Computed values

1. WPuC₂ in Pnma, no. 62: r2SCAN elastic constant C44 137 GPa, elastic constant C55 164 GPa, elastic constant C66 142 GPa
2. Y₆GeSe₅ in C2/m, no. 12: r2SCAN elastic constant C46 24.0 GPa
3. ZrTa8Nb2 in C2/m: r2SCAN elastic constant C11 240 GPa, elastic constant C12 149 GPa, elastic constant C13 147 GPa, elastic constant C22 240 GPa, elastic constant C23 147 GPa, elastic constant C33 239 GPa
4. Ga₂PdSrSi in Imm2, no. 44: r2SCAN elastic constant C44 41.4 GPa, elastic constant C55 38.5 GPa, elastic constant C66 31.8 GPa
5. Sc2MnGeSi in C2/m: r2SCAN elastic constant C44 75.9 GPa, elastic constant C55 69.9 GPa, elastic constant C66 86.8 GPa, elastic constant C15 -5.1 GPa, elastic constant C25 -2.4 GPa, elastic constant C35 7.4 GPa
6. TaHfSi in I4/mmm, no. 139: r2SCAN elastic constant C11 219 GPa, elastic constant C12 190 GPa, elastic constant C13 95.5 GPa, elastic constant C33 359 GPa, elastic constant C44 94.9 GPa, elastic constant C66 170 GPa
7. BaTl3 in Cmcm: r2SCAN elastic constant C44 14.6 GPa, elastic constant C55 12.5 GPa, elastic constant C66 15.0 GPa
8. BiAuPd₄Mg₂ in R-3m, no. 166: r2SCAN (remark: elastically unstable) elastic constant C11 172 GPa, elastic constant C12 103 GPa, elastic constant C13 91.3 GPa, elastic constant C33 141 GPa, elastic constant C44 19.4 GPa, elastic constant C14 -28.2 GPa